Calculated properties

MS0 gives Mn₂CaNAs (space group Cmcm) a calculated largest energy gap near the Fermi level of 0.477 eV and a calculated E_gap (HOMO-LUMO) of 0.477 eV.
PBEsol gives W2TiVO8 (space group Imm2) an atomic volume of 10.6 A^3/atom.
PBEsol gives Br_Se in scandium copper selenide (Sc₂CuSe₄) (space group I4₁/amd) (1 of 16 replaced) a mean density of states in a window of roughly ±0.4 eV centred on E_F of 0.417 states/eV per atom.
r2SCAN predicts that a brannerite Ti₂UO₆(010) slab (7.5 Å thick) has a maximum local spin moment of 2.046 μ_B.
r2SCAN+D3(BJ) predicts that neutral Oᵢ in ordered Hf₀.₅Ti₁.₅CN (space group R3̄m) (32 atoms/cell) has a mean density of states in a window of roughly ±0.4 eV centred on E_F of 0.298 states/eV per atom.
PET-MAD-S 1.6 (machine-learned potential) gives HfMoSi4 (space group P4/mmm) (remark: without LO-TO splitting) a top zone-centre optical mode of 392 cm^-1.
HSE06 gives neutral Pt_Mg in magnesium platinum aluminum silicide (Mg₂Pt₄AlSi₃) (space group P4̄m2) (40-atom supercell, referenced to the pure elements) (remark: doubtful: it includes the strain energy of another functional's geometry) a defect formation energy of 0.38 eV.
BEEF-vdW predicts that the (110) face of nickel tin antimonide (Ni₃Sn₂Sb) (space group Cmcm) (17.7 Å thick) has a calculated bandgap energy of 0.00 eV.